| Compound | Symmetry | experimental value | Theory | Result |
|---|---|---|---|---|
| Zr3Te2 | I4/mmm | - | vdW-DF-cx | mass per unit volume 7.18 g/cc; E_hull (compound itself excluded from the hull) 65 meV/atom; Fermi-level density of states 0.57 per eV per atom |
| Ag2GeTe3 | Cc | - | r2SCAN | mass per unit volume 5.94 g/cc; energy of cohesion 2.83 eV/atom |
| wollastonite (calcium metasilicate) | P-1 | density = 2.915 g/cm³ (wollastonite, triclinic) | r2SCAN | mass per unit volume 2.91 g/cc; E_hull (compound itself excluded from the hull) -28 meV/atom; energy of cohesion 6.33 eV/atom |
| CeVO4F | C2/m | - | r2SCAN+U | mass per unit volume 4.19 g/cc; E_hull (compound itself excluded from the hull) -19 meV/atom |
| Ag2HgGeSe2S2 | C2 | - | r2SCAN | mass per unit volume 5.99 g/cc; E_hull (compound itself excluded from the hull) 12 meV/atom; energy of cohesion 2.90 eV/atom |
| Nb4CoSi | P4/mcc | - | r2SCAN | mass per unit volume 7.97 g/cc; E_hull (compound itself excluded from the hull) 25 meV/atom; energy of cohesion 6.20 eV/atom; Fermi-level density of states 0.87 per eV per atom |
| L21 Ru2MnGa | - | - | r2SCAN | mass per unit volume 10.26 g/cc; E_hull (compound itself excluded from the hull) -73 meV/atom; energy of cohesion 5.00 eV/atom; Fermi-level density of states 0.43 per eV per atom |
| Mn7Fe | Im-3m | - | r2SCAN | mass per unit volume 6.67 g/cc; E_hull (compound itself excluded from the hull) 53 meV/atom; energy of cohesion 3.36 eV/atom; Fermi-level density of states 0.94 per eV per atom |
| Mg3Au2 | I4/mmm | - | r2SCAN | mass per unit volume 8.56 g/cc; E_hull (compound itself excluded from the hull) 45 meV/atom; energy of cohesion 2.90 eV/atom; Fermi-level density of states 0.27 per eV per atom |
| Mn3Ni7Ge2 | I4/mmm | - | r2SCAN | mass per unit volume 8.46 g/cc; E_hull (compound itself excluded from the hull) 25 meV/atom; energy of cohesion 4.43 eV/atom; Fermi-level density of states 0.42 per eV per atom |
| HfTaC2 | R-3m | Ta0.5Hf0.5C (alloy, rock salt, Fm-3m): density = 13.6 g/cm³ (X-ray diffraction) | r2SCAN | mass per unit volume 13.58 g/cc; E_hull (compound itself excluded from the hull) -15 meV/atom; energy of cohesion 8.32 eV/atom; Fermi-level density of states 0.27 per eV per atom |
| Sc8As4Se3 | C2/m | - | r2SCAN | mass per unit volume 4.65 g/cc; E_hull (compound itself excluded from the hull) 52 meV/atom; energy of cohesion 5.00 eV/atom; Fermi-level density of states 0.48 per eV per atom |